Calculated properties

Within r2SCAN meta-GGA, orthorhombic CaLaZn10 (No. 47) is found to have an elastic modulus c44 of 32.5 GPa, an elastic modulus c55 of 54.4 GPa and an elastic modulus c66 of 57.2 GPa. Within r2SCAN meta-GGA, monoclinic Mg3Ni7As4 (No. 12) is found to have an elastic modulus c46 of 2.5 GPa. Within r2SCAN+U, alpha-CaCr2O4 is found to have an elastic modulus c44 of 53.6 GPa, an elastic modulus c55 of 100 GPa and an elastic modulus c66 of 30.7 GPa. Within r2SCAN meta-GGA, monoclinic Ca2ScNbO6 (No. 12) is found to have an elastic modulus c11 of 298 GPa, an elastic modulus c12 of 85.1 GPa, an elastic modulus c13 of 124 GPa, an elastic modulus c22 of 290 GPa, an elastic modulus c23 of 110 GPa and an elastic modulus c33 of 301 GPa. Within r2SCAN meta-GGA, rhombohedral BaRu(BO3)2 (No. 167) is found to have an elastic modulus c11 of 225 GPa, an elastic modulus c12 of 116 GPa, an elastic modulus c13 of 81.0 GPa, an elastic modulus c33 of 97.7 GPa, an elastic modulus c44 of 17.2 GPa and an elastic modulus c14 of -7.7 GPa. triclinic MnCu8Zn2 (No. 2) was studied in r2SCAN meta-GGA, where its elastic modulus c45 equals 21.4 GPa, its elastic modulus c46 equals 15.8 GPa and its elastic modulus c56 equals 4.2 GPa. monoclinic Ba2MgIn2As4 (No. 12) was studied in r2SCAN+rVV10, where its elastic modulus c46 equals 7.8 GPa. Within r2SCAN meta-GGA, cubic Hf6Rh7Al16 (No. 225) is found to have an elastic modulus c11 of 224 GPa, an elastic modulus c12 of 125 GPa and an elastic modulus c44 of 102 GPa. tetragonal MnSe (No. 129) was studied in r2SCAN+rVV10, where its elastic modulus c11 equals 57.8 GPa, its elastic modulus c12 equals 25.6 GPa, its elastic modulus c13 equals 17.9 GPa, its elastic modulus c33 equals 19.7 GPa, its elastic modulus c44 equals 15.2 GPa and its elastic modulus c66 equals 33.5 GPa. triclinic C18H10F2N2O4 (No. 2) was studied in r2SCAN+rVV10, where its elastic modulus c24 equals 2.5 GPa, its elastic modulus c25 equals -0.3 GPa, its elastic modulus c26 equals 1.1 GPa, its elastic modulus c34 equals 10.2 GPa, its elastic modulus c35 equals 5.7 GPa and its elastic modulus c36 equals 1.9 GPa. Within r2SCAN meta-GGA, monoclinic Bi5Ru2O12 (No. 12) is found to have an elastic modulus c11 of 197 GPa, an elastic modulus c12 of 76.3 GPa, an elastic modulus c13 of 85.6 GPa, an elastic modulus c22 of 224 GPa, an elastic modulus c23 of 93.1 GPa and an elastic modulus c33 of 181 GPa. monoclinic Hf2O(AsO4)2 (No. 12) was studied in r2SCAN meta-GGA, where its elastic modulus c11 equals 130 GPa, its elastic modulus c12 equals 66.5 GPa, its elastic modulus c13 equals 22.3 GPa, its elastic modulus c22 equals 338 GPa, its elastic modulus c23 equals 49.8 GPa and its elastic modulus c33 equals 138 GPa.